r2SCAN predicts that a (20-3) slab of N4 Sc1 Ti5 [C2/m] has a γ_surf of 2.05 J/m^2.
r2SCAN gives a (010) slab of Mo2 Ni3 Pd3 W1 [Ama2] (nonmagnetic calculation) a γ_surf of 2.40 J/m^2.
r2SCAN predicts that the (12-32) surface of Nb5WOs2 [P3121] has a γ_surf of 3.07 J/m^2.
r2SCAN+U+rVV10 gives a (111) slab of Ag1 F6 Ni1 [P-1] (different surface termination) a γ_surf of 1.21 J/m^2.
r2SCAN+rVV10 predicts that the (010) surface of GdAg11GaAs3Se16 [Cm] has a γ_surf of 0.31 J/m^2.
r2SCAN+rVV10 predicts that a (110) slab of O2 Ta2 W3 Zr2 [I4/mmm] has a γ_surf of 2.92 J/m^2.
r2SCAN gives a (111) slab of Cs2 Hf1 O12 W3 [P4332] (remark: perhaps lowered by a distortion) a γ_surf of 1.08 J/m^2.
r2SCAN predicts that a (110) slab of B12 C2 Si1 [Cm] (remark: may be polar) has a γ_surf of 3.22 J/m^2.
r2SCAN predicts that a (11-20) slab of Mo1 N3 Ti1 V1 [P-62c] has a γ_surf of 3.10 J/m^2.
r2SCAN predicts that a (10-10) slab of C1 Si3 Zr5 [P63/mcm] has a γ_surf of 1.88 J/m^2.
r2SCAN predicts that a (010) slab of B4 Fe4 Ga1 [Immm] has a γ_surf of 1.52 J/m^2.
r2SCAN gives the (-111) surface of FeGe16Si6O44(PO4) [P1] (remark: may be polar) a γ_surf of 1.30 J/m^2.
r2SCAN gives a (331) slab of Al1 Pd2 Zn1 [Fm-3m] a γ_surf of 1.49 J/m^2.
r2SCAN gives a (001) slab of Ge7 Ir8 Si1 Sr3 [Amm2] a γ_surf of 0.21 J/m^2.
r2SCAN predicts that the (001) surface of Sc5O7 [C2/m] has a γ_surf of 1.29 J/m^2.
r2SCAN gives the (0001) surface of MgPdTeO6 [P312] (remark: may be polar) a γ_surf of 1.45 J/m^2.
r2SCAN gives the (001) surface of Rb2Ir2PtGe3 [Pmmn] a γ_surf of 0.14 J/m^2.
r2SCAN+rVV10 predicts that the (12-1) surface of Cd4ZnBe3S8 [C2] has a γ_surf of 0.65 J/m^2.
r2SCAN+rVV10 gives a (10-1) slab of Ba1 Bi2 Rh2 [P21/m] a γ_surf of 0.97 J/m^2.
r2SCAN predicts that a (210) slab of Nb1 O2 [P21/c] has a γ_surf of 1.23 J/m^2.
r2SCAN gives a (10-11) slab of C4 Hf1 W1 Zr2 [P63mc] a γ_surf of 2.78 J/m^2.
r2SCAN gives the (211) surface of Ca3Lu2Ge3O12 [Ia-3d] (remark: may be polar) a γ_surf of 1.87 J/m^2.
r2SCAN+rVV10 predicts that the (100) surface of Sr3SnS [Pnma] has a γ_surf of 0.63 J/m^2.
r2SCAN gives a (130) slab of Cs3 Gd1 O6 Sc2 [C2/m] a γ_surf of 0.26 J/m^2.
r2SCAN predicts that a (110) slab of As3 Ti4 [I-43d] has a γ_surf of 1.53 J/m^2.
r2SCAN+rVV10 predicts that a (11-1) slab of I8 In2 Pd1 [C2/m] has a γ_surf of 0.11 J/m^2.
r2SCAN gives a (110) slab of O12 Sr1 Ti4 Zn3 [Im-3] a γ_surf of 1.26 J/m^2.
r2SCAN gives a (111) slab of Ba8 Hf3 O24 Sb4 [Cmmm] a γ_surf of 1.15 J/m^2.
r2SCAN+rVV10 gives a (11-22) slab of alpha-quartz BeF2 a γ_surf of 0.90 J/m^2.
r2SCAN predicts that a (112) slab of Ba2 Ca2 Cs1 H5 S6 Sr4 [I4/mmm] (remark: perhaps lowered by a distortion) has a γ_surf of 0.58 J/m^2.
r2SCAN gives a (010) slab of Ca3 Hf2 O7 [Cmc21] a γ_surf of 1.28 J/m^2.
r2SCAN predicts that a (110) slab of Ge3 Hf4 Mo1 [I4/mcm] has a γ_surf of 1.99 J/m^2.